Calculated properties

* Si2O(BO3)2 (space group P321, #150), interstitial F atom (F_i): r2SCAN, against HSE06's band edges E_A − E_V 3.55 eV, ionization energy of the deepest defect level, measured from the nearer band edge 3.55 eV
* CuHgBe2InTe5 (space group C2221), Cu vacancy: a hydrogen-like model (on r2SCAN's band mass) (remark: a hydrogen-like estimate) E_A − E_V 0.03 eV, ionization energy of the deepest defect level, measured from the nearer band edge 0.03 eV
* KAsS2 (space group R-3), P on S's site: r2SCAN+rVV10, against HSE06's band edges E_A − E_V 1.04 eV, ionization energy of the deepest defect level, measured from the nearer band edge 1.04 eV, acceptor PL peak energy 1.21 eV, classical capture barrier 0.99 eV
* AcVO4 (space group Cmce, #64), substitutional Si on the vanadium site (Si_V): r2SCAN, against HSE06's band edges E_A − E_V 1.84 eV, ionization energy of the deepest defect level, measured from the nearer band edge 1.84 eV
* Be2AsI (space group I-42d), Li on Be's site: r2SCAN, against HSE06's band edges E_A − E_V 0.85 eV, ionization energy of the deepest defect level, measured from the nearer band edge 0.85 eV, defect PL peak position 1.29 eV, classical capture barrier 1.05 eV
* AlSi3C3N (space group P3m1, #156), substitutional Mg on the Al site (Mg_Al): r2SCAN, against HSE06's band edges E_A − E_V 0.59 eV, ionization energy of the deepest defect level, measured from the nearer band edge 0.59 eV, defect PL peak position 2.14 eV, classical capture barrier 2.69 eV
* Rb3As2Br9 (space group P-3m1, #164), substitutional Se on the Br site (Se_Br): r2SCAN+rVV10, against HSE06's band edges E_A − E_V 0.97 eV, ionization energy of the deepest defect level, measured from the nearer band edge 0.97 eV
* RbKCu2Te2 (space group P-3m1, #164), interstitial H atom (H_i): r2SCAN, against HSE06's band edges E_A − E_V 0.50 eV, ionization energy of the deepest defect level, measured from the nearer band edge 0.50 eV
* MgAl2Te2S2 (space group R-3m), Li on Mg's site: r2SCAN+rVV10, against HSE06's band edges E_A − E_V 0.54 eV, ionization energy of the deepest defect level, measured from the nearer band edge 0.54 eV, defect PL peak position 2.09 eV, classical capture barrier 2.59 eV
* Al3AsS3 (space group C2221, #20), substitutional Ge on the As site (Ge_As): r2SCAN+rVV10, against HSE06's band edges E_A − E_V 1.19 eV, ionization energy of the deepest defect level, measured from the nearer band edge 1.19 eV, acceptor PL peak energy 1.25 eV, classical capture barrier 0.77 eV
* CsTlTi2O5 (space group Cm, #8), substitutional Al on the Ti site (Al_Ti): r2SCAN, against HSE06's band edges E_A − E_V 1.31 eV, ionization energy of the deepest defect level, measured from the nearer band edge 1.31 eV
* FeSi15H14 (space group P1, #1), substitutional Mn on the Fe site (Mn_Fe): r2SCAN+rVV10, against HSE06's band edges (remark: relaxed again to a c axis 6% shorter than its try's) E_A − E_V 0.55 eV, ionization energy of the deepest defect level, measured from the nearer band edge 0.55 eV, acceptor PL peak energy 0.66 eV, classical capture barrier 0.19 eV
* AlSbI4Br2 (space group P-1, #2), substitutional Be on the Al site (Be_Al): r2SCAN+rVV10, against HSE06's band edges E_A − E_V 1.15 eV, ionization energy of the deepest defect level, measured from the nearer band edge 1.15 eV
* KNaGa2O4 (space group P2221, #17), substitutional Zn on the Ga site (Zn_Ga): r2SCAN, against HSE06's band edges E_A − E_V 2.18 eV, ionization energy of the deepest defect level, measured from the nearer band edge 2.18 eV
* K2Ag(HF2)I2 (space group C2221, #20), H monovacancy (V_H): r2SCAN+rVV10, against HSE06's band edges E_A − E_V 0.31 eV, ionization energy of the deepest defect level, measured from the nearer band edge 0.31 eV
* Sr3Se2Br2 (space group R-3m, #166), substitutional Rb on the Sr site (Rb_Sr): r2SCAN+rVV10, against HSE06's band edges E_A − E_V 0.72 eV, ionization energy of the deepest defect level, measured from the nearer band edge 0.72 eV, acceptor PL peak energy 2.58 eV, classical capture barrier 3.09 eV
* CuCd2Zn4AlS8 (space group P-42m, #111), substitutional Li on the Zn site (Li_Zn): r2SCAN, against HSE06's band edges E_A − E_V 0.62 eV, ionization energy of the deepest defect level, measured from the nearer band edge 0.62 eV, acceptor PL peak energy 1.69 eV, classical capture barrier 3.25 eV
* Y2O2Se (space group P-3m1), Ca on Y's site: a hydrogen-like model (on r2SCAN's band mass) (remark: a hydrogen-like estimate) E_A − E_V 0.07 eV, ionization energy of the deepest defect level, measured from the nearer band edge 0.07 eV
* AgPb3SiSe4Br3 (space group P63), As on Se's site: r2SCAN, against HSE06's band edges E_A − E_V 1.01 eV, ionization energy of the deepest defect level, measured from the nearer band edge 1.01 eV, classical capture barrier 0.91 eV
* AgInSiSe4 (space group I-4, #82), substitutional Al on the Si site (Al_Si): r2SCAN, against HSE06's band edges E_A − E_V 0.44 eV, ionization energy of the deepest defect level, measured from the nearer band edge 0.44 eV, defect PL peak position 1.61 eV, classical capture barrier 2.81 eV
* Sc2Mo3O12 (space group Ia-3d, #230), interstitial H atom (H_i): r2SCAN, against HSE06's band edges E_A − E_V 4.78 eV, formation energy of interstitial H⁺ with the Fermi level at the valence band maximum (H2 gas reference) -2.62 eV
* LiAgMgGaAlS5 (space group P21, #4), substitutional P on the S site (P_S): r2SCAN, against HSE06's band edges E_A − E_V 1.58 eV, ionization energy of the deepest defect level, measured from the nearer band edge 1.58 eV, acceptor PL peak energy 1.67 eV, classical capture barrier 1.82 eV
* BiW2Se4Br3 (space group P312, #149), substitutional As on the Se site (As_Se): r2SCAN+rVV10, against HSE06's band edges E_A − E_V 0.22 eV, ionization energy of the deepest defect level, measured from the nearer band edge 0.22 eV, acceptor PL peak energy 1.48 eV, classical capture barrier 6.40 eV
* Mg3ZrSn4I18 (space group P3, #143), substitutional In on the Sn site (In_Sn): r2SCAN+rVV10, against HSE06's band edges (remark: relaxed again to a c axis 9% shorter than its try's) E_A − E_V 1.15 eV, ionization energy of the deepest defect level, measured from the nearer band edge 0.85 eV
* CdBeTe2 (space group I-42d, #122), substitutional Sb on the Te site (Sb_Te): r2SCAN+rVV10, against HSE06's band edges E_A − E_V 0.60 eV, ionization energy of the deepest defect level, measured from the nearer band edge 0.60 eV, acceptor PL peak energy 1.90 eV, classical capture barrier 3.78 eV
* CuMg4Zn4Be6AlTe16 (space group I-4, #82), substitutional Li on the Be site (Li_Be): r2SCAN, against HSE06's band edges E_A − E_V 0.55 eV, ionization energy of the deepest defect level, measured from the nearer band edge 0.55 eV, acceptor PL peak energy 1.80 eV, classical capture barrier 6.18 eV
* SrMgPI (space group P3m1, #156), substitutional Rb on the Sr site (Rb_Sr): r2SCAN, against HSE06's band edges E_A − E_V 0.66 eV, ionization energy of the deepest defect level, measured from the nearer band edge 0.66 eV, acceptor PL peak energy 1.73 eV, classical capture barrier 1.63 eV
* NaAgAl2O4 (space group Pc, #7), substitutional Be on the Al site (Be_Al): r2SCAN, against HSE06's band edges E_A − E_V 1.57 eV, ionization energy of the deepest defect level, measured from the nearer band edge 1.57 eV
* CdZn2BeS4 (space group Pmn21, #31), substitutional P on the S site (P_S): r2SCAN, against HSE06's band edges E_A − E_V 1.25 eV, ionization energy of the deepest defect level, measured from the nearer band edge 1.25 eV, acceptor PL peak energy 1.93 eV, classical capture barrier 2.54 eV
* Y2ScIrS6 (space group P21/c, #14), substitutional Ca on the Y site (Ca_Y): a hydrogen-like model (on r2SCAN's band mass) (remark: a hydrogen-like estimate) E_A − E_V 0.03 eV, ionization energy of the deepest defect level, measured from the nearer band edge 0.03 eV
* SrSiN2 (space group P21/c), Na on Sr's site: r2SCAN, against HSE06's band edges E_A − E_V 0.46 eV, ionization energy of the deepest defect level, measured from the nearer band edge 0.46 eV
* InAlP2 (space group I-42d, #122), substitutional Ca on the In site (Ca_In): r2SCAN, against HSE06's band edges E_A − E_V 0.43 eV, ionization energy of the deepest defect level, measured from the nearer band edge 0.43 eV